Computed values

Within r2SCAN+rVV10, Au(111) on Al2O3(0001) (corundum structure) (remark: this method failed a lab check: a work of adhesion's change between two substrates) is found to have a work of separation W_sep of 0.960 J m-2, a work of adhesion (capped at twice the metal surface energy) of 0.956 J m-2 and a contact angle (CA) of 103 °. As measured, Au on Al2O3 has a work of adhesion of 0.265 J/m² (liquid metal, at metal's melting point).
Within r2SCAN+rVV10, a CaCd2P2(10-11)/BaSnO3(100) junction is found to have a work of separation W_sep of 1.63 J m-2, a shortest film–substrate distance of 2.39 Å and an interfacial dipole shift of 0.309 eV.
a ZnSe2(100)/cubic CdSe(100) junction was studied in r2SCAN+rVV10, where its work of separation W_sep equals 0.508 J m-2, its shortest film–substrate distance equals 3.03 Å and its interfacial dipole shift equals -0.218 eV.
tetragonal HgMgP4Sn2 [I-4] was studied in HSE06, where its calculated band gap equals 1.3 eV.